Calculated properties

CuHg2AlSe2S2 (Fmm2)
functional: LDA
remark: doubtful: it includes the strain energy of another functional's geometry
formation energy: -0.48 eV/atom

tetragonal Zr2WRh (#123)
functional: rSCAN
density of states within about 0.2 eV of the Fermi level: 0.645 states/eV per atom
mean Fermi velocity: 3.923 10⁵ m/s

orthorhombic ordered Hf0.5Ti0.5Ge2 (#38)
functional: HISS+SOC
density of states within about 0.2 eV of the Fermi level: 0.204 states/eV per atom

rhombohedral Pb2BiNbO6 (#146), on the lattice of Sn2BiNbO6
functional: r²SCAN+rVV10
remark: without LO-TO splitting
highest zone-center phonon: 724 cm-1